Simulation summary

Q: What does r2SCAN give for CoCs2Cl5F (space group I4mm, #107) (remark: doubtful: the reference from which the result counts may be unsound)?
A: The mixing enthalpy with respect to Fm-3m Cs2CoF6 and Fm-3m Cs2CoCl6 is 6.072 meV per atom.